Calculated properties

| formula | system | method | remark | result |
|---|---|---|---|---|
| methylated amorphous SiO2 (a model of SiOCH), with 2.8 Si-CH3 and 1.4 OH per nm² | aniline adsorbed, 1.45 nm² cell | transition-state theory on r2SCAN+rVV10 | not checked against measurements; one patch of a glass that a learned potential made; the slab may have a lower form | Arrhenius desorption activation energy of the intact molecule at 250 °C 0.82 eV; log10 of the pre-exponential factor for molecular desorption in s⁻¹ at 250 °C 17.6; log10 k_des (k_des in s⁻¹) for desorption of the intact molecule at 150 °C 7.8; log10 k_des (k_des in s⁻¹) for desorption of the intact molecule at 250 °C 9.7; log10 k_des (k_des in s⁻¹) for desorption of the intact molecule at 350 °C 10.9; log10 k_des (k_des in s⁻¹) for desorption of the intact molecule at 450 °C 11.8 |
| hydroxylated monoclinic ZrO2(-111), with 4.5 bridging OH per nm² | HfCl4 adsorbed, 1.33 nm² cell | transition-state theory on optB88-vdW//r2SCAN+rVV10 | not checked against measurements; includes a rearrangement of the surface | Arrhenius desorption activation energy of the intact molecule at 250 °C 3.04 eV; log10 k_des (k_des in s⁻¹) for desorption of the intact molecule at 150 °C -18.9; log10 k_des (k_des in s⁻¹) for desorption of the intact molecule at 250 °C -12.0; log10 k_des (k_des in s⁻¹) for desorption of the intact molecule at 350 °C -7.3; log10 k_des (k_des in s⁻¹) for desorption of the intact molecule at 450 °C -3.9 |
| clean W(110) surface | HfCl4 adsorbed on a full inhibitor layer of 1,3-diisopropylimidazol-2-ylidene (bound by IiPr → C9H15N2* + ½ H2; 1.3 per nm²), A = 1.48 nm² per cell | transition-state theory on rev-vdW-DF2//r2SCAN+rVV10 | not checked against measurements; with estimated vibrations | Arrhenius desorption activation energy of the intact molecule at 250 °C 2.00 eV; log10 k_des (k_des in s⁻¹) for desorption of the intact molecule at 150 °C -5.6; log10 k_des (k_des in s⁻¹) for desorption of the intact molecule at 250 °C -1.0; log10 k_des (k_des in s⁻¹) for desorption of the intact molecule at 350 °C 2.1 |
| amorphous Al2O3 with 7.2 OH per nm² | Mo(C6H6)2 adsorbed on a full inhibitor layer of acetylacetone (enol) (bound by Hacac + OH* → C5H7O2* + H2O; 3.6 per nm²), less one molecule per cell,, 1.11 nm² cell | transition-state theory on HSE06-D3(BJ)//r2SCAN+rVV10 | not checked against measurements; a structure isn't fully relaxed; one patch of a glass that a learned potential made; the slab has a lower form; with estimated vibrations | Arrhenius desorption activation energy of the intact molecule at 250 °C 0.47 eV; log10 k_des (k_des in s⁻¹) for desorption of the intact molecule at 150 °C 10.8; log10 k_des (k_des in s⁻¹) for desorption of the intact molecule at 250 °C 11.9; log10 k_des (k_des in s⁻¹) for desorption of the intact molecule at 350 °C 12.6 |
| clean Ru(0001) surface | bis(diethylamino)silane adsorbed on a full inhibitor layer of aniline (bound by aniline → C6H6N* + ½ H2; 1.9 per nm²), A = 1.57 nm² per cell | transition-state theory on rev-vdW-DF2//r2SCAN+rVV10 | not checked against measurements; with estimated vibrations | Arrhenius desorption activation energy of the intact molecule at 250 °C 1.95 eV; log10 k_des (k_des in s⁻¹) for desorption of the intact molecule at 150 °C -2.7; log10 k_des (k_des in s⁻¹) for desorption of the intact molecule at 250 °C 1.7; log10 k_des (k_des in s⁻¹) for desorption of the intact molecule at 350 °C 4.7 |
| a-Si3N4 with 4.3 NH2/nm² and 4.3 NH/nm² | (1-ethyl-1,4-cyclohexadiene)(ethylbenzene)ruthenium adsorbed, A = 1.16 nm² per cell | transition-state theory on r2SCAN+rVV10 | not checked against measurements; crowded by its periodic images; one patch of a glass that a learned potential made; the slab has a lower form | Arrhenius desorption activation energy of the intact molecule at 250 °C 0.90 eV; log10 of the pre-exponential factor for molecular desorption in s⁻¹ at 250 °C 18.2; log10 k_des (k_des in s⁻¹) for desorption of the intact molecule at 150 °C 7.4; log10 k_des (k_des in s⁻¹) for desorption of the intact molecule at 250 °C 9.5; log10 k_des (k_des in s⁻¹) for desorption of the intact molecule at 350 °C 10.8; log10 k_des (k_des in s⁻¹) for desorption of the intact molecule at 450 °C 11.8 |
| clean TiN(100) | TiCl4 adsorbed on a full inhibitor layer of bis(dimethylamino)dimethylsilane (bound by SiMe2(NMe2)2 → SiC4H12N* + C2H6N*; 1.1 per nm²), less one molecule per cell,, A = 1.78 nm² per cell | transition-state theory on r2SCAN+rVV10 | not checked against measurements; its electronic state is in doubt; with estimated vibrations | Arrhenius desorption activation energy of the intact molecule at 250 °C 4.45 eV; log10 of the pre-exponential factor for molecular desorption in s⁻¹ at 250 °C 18.2; log10 k_des (k_des in s⁻¹) for desorption of the intact molecule at 150 °C -34.8; log10 k_des (k_des in s⁻¹) for desorption of the intact molecule at 250 °C -24.7; log10 k_des (k_des in s⁻¹) for desorption of the intact molecule at 350 °C -17.8 |
| clean Cu(111) surface | RuO4 adsorbed on a full inhibitor layer of (dimethylamino)dimethyl(octyl)silane (bound by SiMe2(nOct)(NMe2) → SiC12H28N* + ½ H2; 1.3 per nm²), less one molecule per cell,, A = 1.48 nm² per cell | transition-state theory on optB88-vdW//r2SCAN+rVV10 | not checked against measurements; with estimated vibrations | Arrhenius desorption activation energy of the intact molecule at 250 °C 3.05 eV; log10 k_des (k_des in s⁻¹) for desorption of the intact molecule at 150 °C -19.3; log10 k_des (k_des in s⁻¹) for desorption of the intact molecule at 250 °C -12.3; log10 k_des (k_des in s⁻¹) for desorption of the intact molecule at 350 °C -7.6 |
| amorphous WO3 with 4.1 OH/nm² (model of the native oxide on W) | methoxo(methyl)bis(methylcyclopentadienyl)hafnium adsorbed, A = 1.46 nm² per cell | transition-state theory on r2SCAN+rVV10 | not checked against measurements; one patch of a glass that a learned potential made | Arrhenius desorption activation energy of the intact molecule at 250 °C 1.27 eV; log10 of the pre-exponential factor for molecular desorption in s⁻¹ at 250 °C 21.2; log10 k_des (k_des in s⁻¹) for desorption of the intact molecule at 150 °C 6.1; log10 k_des (k_des in s⁻¹) for desorption of the intact molecule at 250 °C 9.0; log10 k_des (k_des in s⁻¹) for desorption of the intact molecule at 350 °C 10.9; log10 k_des (k_des in s⁻¹) for desorption of the intact molecule at 450 °C 12.3 |
| clean Mo(110) surface | HfCl4 adsorbed on a full inhibitor layer of aniline (bound by aniline → C6H6N* + ½ H2; 2.6 per nm²), A = 1.54 nm² per cell | transition-state theory on optB88-vdW//r2SCAN+rVV10 | not checked against measurements; with estimated vibrations | Arrhenius desorption activation energy of the intact molecule at 250 °C 0.58 eV; log10 k_des (k_des in s⁻¹) for desorption of the intact molecule at 150 °C 10.2; log10 k_des (k_des in s⁻¹) for desorption of the intact molecule at 250 °C 11.5; log10 k_des (k_des in s⁻¹) for desorption of the intact molecule at 350 °C 12.4 |